When the (010) surface of CsCuAs in C2/m (4.1 Å film) is calculated with hybrid DFT (HSE06), the calculated bandgap is 0.4 eV.
When the (11-20) surface plane of Cr2C (chromium carbide) in R-3m (4.1 Å slab) is calculated with HSE03, the calculated bandgap is 0.0 eV.
We ran HISS+SOC on the (1 0 0) surface plane of Cs2PbBr4 (cesium lead bromide) in C2/m (18.7 Å slab) and found that its calculated bandgap is 3.5 eV.
When Cs2TlVSe4 (cesium thallium vanadium selenide) in I-42m is calculated with hybrid DFT (HSE06), the calculated bandgap is 2.6 eV.
We ran vdW-DF on a thin (110)-oriented layer of PdNiCu4 intermetallic (approximately 9 Å thick) and found that its calculated bandgap is 0.0 eV.
We ran hybrid DFT (HSE06) on HfTi2Zn3 intermetallic in P4/mmm and found that its calculated bandgap is 0.0 eV.
When the (1 1 1) surface plane of antifluorite K2IrBr6 (17.6 Å slab) is calculated with DFT (r2SCAN), the calculated bandgap is 0.0 eV.
When a thin (110)-oriented layer of RhPdZnGa intermetallic (approximately 8 Å thick) is calculated with hybrid DFT (HSE06), the calculated bandgap is 0.0 eV.